Formula & Symmetry & Case & Theory & Remark & Result \\
\hline
HfMoN2 & P-6m2 & - & r2SCAN meta-GGA & doubtful & ⟨d$_{NN}$⟩ (Hf site, 6-fold coordination) 2.278 angstrom \\
LiTiO2 & R3m & - & TPSS & - & calculated electronic band gap 0.00 eV \\
TiNbB$_2$ (titanium niobium boride) & P4/mmm, No. 123 & - & DFT-LDA & - & electronic DOS in a window of about ±0.2 eV centered on the Fermi energy 0.343 states/eV per atom; avg. Fermi velocity v$_F$ 6.827 10⁵ m/s \\
PbBi$_2$Se$_4$ (lead bismuth selenide) & - & 2D sheet & HSE06@PBE & - & CBM depth below vacuum 4.90 eV \\